compound & case & method & remark & result \\
\hline
reaction [Hf(C2H3O2)(OH)3(H2O)2](aq) ⇌ [Hf(C2H3O2)(OH)4(H2O)]⁻(aq) + H⁺(aq) & ligand, in any protonation state: acetate & LC-ωPBE-D3(BJ)/SMD//B3LYP-D4 with no outer waters and a literature proton hydration energy & the same calculation in ωB97M-V/SMD missed its lab check; the method's mean absolute error on like measurements is 4.1 log units & pKa at 25 °C 8.8 \\
reaction [CrO2(OH)2](aq) ⇌ [CrO3(OH)]⁻(aq) + H⁺(aq) & - & ωB97M-V/C-PCM//B3LYP-D4 with no outer waters and a literature proton hydration energy & the same calculation in ωB97M-V/SMD missed its lab check & pKa at 25 °C -4.2 \\
the aqueous equilibrium [SiF(OH)3] + H2O ⇌ [SiF(OH)4]⁻ + H⁺ & - & r²SCAN-D4/SMD//B3LYP-D4 with no outer waters and a literature proton hydration energy & the same calculation in ωB97M-V/SMD missed its lab check; the method's mean absolute error on like measurements is 4.0 log units & pKa at 25 °C 10.6 \\
reaction [Ga(C2H3O2)(H2O)5]²⁺ ⇌ [Ga(C2H3O2)(OH)(H2O)4]⁺ + H⁺ in aqueous solution & ligand, in any protonation state: acetate & ωB97M-V/SMD//B3LYP-D4 with 12 explicit outer waters & this method missed its lab check; the method's mean absolute error on like measurements is 1.6 log units; a structure keeps a stray imaginary mode & pKa at 25 °C 4.4; standard Gibbs energy of reaction at 25 °C 25.2 kJ/mol \\
the aqueous equilibrium C3H4NS⁺ ⇌ C3H3NS + H⁺ & ligand, in any protonation state: thiazole & ωB97M-V/SMD//B3LYP-D4 with 12 explicit outer waters plus a DLPNO-CCSD(T) correction found without them & the method's mean absolute error on like measurements is 1.0 log units & pKa at 25 °C 1.5 \\
dissociation of aqueous [MoO2(C2HO4)2(H2O)2] into [MoO2(C2H2O4)(C2O4)(OH)]⁻, H⁺ and H2O & ligand, in any protonation state: oxalate & LC-ωPBE-D3(BJ)/SMD//B3LYP-D4 with no outer waters and a literature proton hydration energy & the same calculation in ωB97M-V/SMD missed its lab check; the method's mean absolute error on like measurements is 4.1 log units & pKa at 25 °C -8.6 \\
reaction [Pb(NO3)(H2O)4]⁺ ⇌ [Pb(NO3)(OH)(H2O)2] + H2O + H⁺ in aqueous solution & ligand, in any protonation state: nitrate & PBE0-D3(BJ)/SMD//B3LYP-D4 with no outer waters and a literature proton hydration energy & the same calculation in ωB97M-V/SMD missed its lab check; the method's mean absolute error on like measurements is 4.1 log units & pKa at 25 °C 6.4 \\
reaction [ZnF(H2O)5]⁺ ⇌ [ZnF(OH)(H2O)3] + H2O + H⁺ in aqueous solution & - & LC-ωPBE-D3(BJ)/SMD//B3LYP-D4 with no outer waters and a literature proton hydration energy & the same calculation in ωB97M-V/SMD missed its lab check; the method's mean absolute error on like measurements is 4.1 log units & pKa at 25 °C 9.2 \\
aqueous equilibrium HP2O7³⁻ ⇌ P2O7⁴⁻ + H⁺ & ligand, in any protonation state: pyrophosphate & r²SCAN-D4/SMD//B3LYP-D4 with no outer waters and a literature proton hydration energy & the same calculation in ωB97M-V/SMD missed its lab check; the method's mean absolute error on like measurements is 3.4 log units & pKa at 25 °C 15.7 \\
the aqueous equilibrium [Ni(C2H4NO2)(H2O)4]⁺ ⇌ [Ni(C2H4NO2)(OH)(H2O)3] + H⁺ & ligand, in any protonation state: glycinate & ωB97M-V/C-PCM//B3LYP-D4 with no outer waters and a literature proton hydration energy & the same calculation in ωB97M-V/SMD missed its lab check & pKa at 25 °C 12.3 \\
reaction [WO2F(OH)(H2O)2](aq) ⇌ [WO2F(OH)2(H2O)]⁻(aq) + H⁺(aq) & - & ωB97M-V/SMD//B3LYP-D4 with 12 explicit outer waters plus a DLPNO-CCSD(T) correction found without them & the same calculation in ωB97M-V/SMD missed its lab check; the method's mean absolute error on like measurements is 1.9 log units & pKa at 25 °C 2.9 \\
the aqueous equilibrium H4P2O7 ⇌ H3P2O7⁻ + H⁺ & ligand, in any protonation state: pyrophosphate & r²SCAN-D4/SMD//B3LYP-D4 with 12 explicit outer waters & the method's mean absolute error on like measurements is 2.0 log units; a species often fell apart among outer waters & pKa at 25 °C -3.2 \\
reaction [SnCl2(OH)2(H2O)2](aq) ⇌ [SnCl2(OH)3(H2O)]⁻(aq) + H⁺(aq) & - & PBE0-D3(BJ)/SMD//B3LYP-D4 with no outer waters and a literature proton hydration energy & the same calculation in ωB97M-V/SMD missed its lab check; the method's mean absolute error on like measurements is 4.1 log units & pKa at 25 °C 2.9 \\
reversible dissociation of C2H4O2S(aq) to C2H3O2S⁻(aq) and H⁺(aq) & ligand, in any protonation state: thioglycolate & ωB97M-V/C-PCM//B3LYP-D4 with no outer waters and a literature proton hydration energy & the same calculation in ωB97M-V/SMD missed its lab check & pKa at 25 °C 6.9 \\
the aqueous equilibrium [Sb(OH)(H2O)4]²⁺ ⇌ [Sb(OH)2(H2O)2]⁺ + H2O + H⁺ & - & PBE0-D3(BJ)/SMD//B3LYP-D4 with 12 explicit outer waters & the same calculation in ωB97M-V/SMD missed its lab check; the method's mean absolute error on like measurements is 2.2 log units & pKa at 25 °C -5.1 \\
dissociation of [In(C3H4N2)(H2O)5]³⁺ into [In(C3H4N2)(OH)(H2O)4]²⁺ and H⁺ in water & ligand, in any protonation state: pyrazole & PBE0-D3(BJ)/SMD//B3LYP-D4 with no outer waters and a literature proton hydration energy & the same calculation in ωB97M-V/SMD missed its lab check; the method's mean absolute error on like measurements is 4.1 log units; a structure keeps a stray imaginary mode & pKa at 25 °C 0.0 \\
reaction [NbO(OH)(H2O)4]²⁺ ⇌ [NbO(OH)2(H2O)3]⁺ + H⁺ in aqueous solution & - & ωB97M-V/SMD//B3LYP-D4 with 12 explicit outer waters plus a DLPNO-CCSD(T) correction found without them & the same calculation in ωB97M-V/SMD missed its lab check; the method's mean absolute error on like measurements is 1.9 log units & pKa at 25 °C 1.0 \\
the aqueous equilibrium [MoO2(C6H6O7)(OH)]⁻ ⇌ [MoO2(C6H5O7)(OH)]²⁻ + H⁺ & ligand, in any protonation state: citrate & ωB97M-V/C-PCM//B3LYP-D4 with no outer waters and a literature proton hydration energy & the same calculation in ωB97M-V/SMD missed its lab check & pKa at 25 °C 2.0 \\
reversible dissociation of C2H8O7P2(aq) to C2H7O7P2⁻(aq) and H⁺(aq) & ligand, in any protonation state: 1-hydroxyethane-1,1-diphosphonate & ωB97M-V/SMD//B3LYP-D4 with 12 explicit outer waters & the method's mean absolute error on like measurements is 1.1 log units & pKa at 25 °C 2.5; standard Gibbs energy of reaction at 25 °C 14.0 kJ/mol \\
the aqueous equilibrium [AlCl2(H2O)4]⁺ ⇌ [AlCl2(OH)(H2O)3] + H⁺ & - & r²SCAN-D4/SMD//B3LYP-D4 with 12 explicit outer waters & the same calculation in ωB97M-V/SMD missed its lab check; the method's mean absolute error on like measurements is 2.6 log units; a structure keeps a stray imaginary mode & pKa at 25 °C 5.1 \\
reaction [SeO(OH)2](aq) ⇌ [SeO2(OH)]⁻(aq) + H⁺(aq) & - & ωB97M-V/SMD//B3LYP-D4 with no outer waters and a literature proton hydration energy & this method missed its lab check; the method's mean absolute error on like measurements is 4.1 log units & pKa at 25 °C 3.9; standard Gibbs energy of reaction at 25 °C 22.0 kJ/mol \\
reaction [Fe(C4H4O6)(H2O)4]⁺ ⇌ [Fe(C4H3O6)(H2O)3] + H2O + H⁺ in aqueous solution & ligand, in any protonation state: L-tartrate & PBE0-D3(BJ)/SMD//B3LYP-D4 with no outer waters and a literature proton hydration energy & the same calculation in ωB97M-V/SMD missed its lab check; the method's mean absolute error on like measurements is 4.1 log units & pKa at 25 °C 0.5 \\
aqueous equilibrium [Ir(OH)5(H2O)]²⁻ ⇌ [Ir(OH)6]³⁻ + H⁺ & - & LC-ωPBE-D3(BJ)/SMD//B3LYP-D4 with no outer waters and a literature proton hydration energy & the same calculation in ωB97M-V/SMD missed its lab check; the method's mean absolute error on like measurements is 4.1 log units & pKa at 25 °C 18.4 \\
reversible dissociation of C4H7NO4(aq) to C4H6NO4⁻(aq) and H⁺(aq) & ligand, in any protonation state: L-aspartate & ωB97M-V/C-PCM//B3LYP-D4 with no outer waters and a literature proton hydration energy & the same calculation in ωB97M-V/SMD missed its lab check & pKa at 25 °C 6.8 \\
the aqueous equilibrium [MoOF3(OH)(H2O)] ⇌ [MoO2F3(H2O)]⁻ + H⁺ & - & ωB97M-V/SMD//B3LYP-D4 with 12 explicit outer waters plus a DLPNO-CCSD(T) correction found without them & the same calculation in ωB97M-V/SMD missed its lab check; the method's mean absolute error on like measurements is 1.9 log units; a species often fell apart among outer waters & pKa at 25 °C -12.3 \\
aqueous H⁺ dissociation ([CuF2(H2O)4] = [CuF2(OH)(H2O)]⁻ + 2 H2O + H⁺) & - & ωB97M-V/SMD//B3LYP-D4 with no outer waters and a literature proton hydration energy & this method missed its lab check; the method's mean absolute error on like measurements is 4.1 log units & pKa at 25 °C 8.4; standard Gibbs energy of reaction at 25 °C 47.8 kJ/mol \\
aqueous equilibrium [MoO2(HPO4)(OH)(H2O)2]⁻ ⇌ [MoO2(PO4)(OH)(H2O)]²⁻ + H2O + H⁺ & ligand, in any protonation state: phosphate & DLPNO-CCSD(T)/CBS//B3LYP-D4 plus ωB97M-V/SMD solvation with no outer waters and a literature proton hydration energy & the same calculation in ωB97M-V/SMD missed its lab check; the method's mean absolute error on like measurements is 4.4 log units & pKa at 25 °C 5.9 \\
dissociation of [Ga(NH3)2(H2O)4]³⁺ into [Ga(NH3)2(OH)(H2O)3]²⁺ and H⁺ in water & - & ωB97M-V/C-PCM//B3LYP-D4 with no outer waters and a literature proton hydration energy & the same calculation in ωB97M-V/SMD missed its lab check & pKa at 25 °C -7.9 \\
aqueous equilibrium N2H6²⁺ ⇌ N2H5⁺ + H⁺ & ligand, in any protonation state: hydrazine & r²SCAN-D4/SMD//B3LYP-D4 with 12 explicit outer waters & the method's mean absolute error on like measurements is 2.0 log units & pKa at 25 °C -1.6 \\
the aqueous equilibrium [AsO2(HO2)(OH)]⁻ ⇌ [AsO3(HO2)]²⁻ + H⁺ & ligand, in any protonation state: peroxide & r²SCAN-D4/SMD//B3LYP-D4 with 12 explicit outer waters & the same calculation in ωB97M-V/SMD missed its lab check; the method's mean absolute error on like measurements is 2.6 log units & pKa at 25 °C 5.9 \\
reaction [Pd(C6H5N3)(H2O)3]²⁺ ⇌ [Pd(C6H4N3)(H2O)3]⁺ + H⁺ in aqueous solution & ligand, in any protonation state: benzotriazole & ωB97M-V/C-PCM//B3LYP-D4 with no outer waters and a literature proton hydration energy & the same calculation in ωB97M-V/SMD missed its lab check & pKa at 25 °C -4.7 \\
reaction [VO(OH)2(H2O)2](aq) ⇌ [VO(OH)3(H2O)]⁻(aq) + H⁺(aq) & - & PBE0-D3(BJ)/SMD//B3LYP-D4 with no outer waters and a literature proton hydration energy & the same calculation in ωB97M-V/SMD missed its lab check; the method's mean absolute error on like measurements is 4.1 log units & pKa at 25 °C 7.8 \\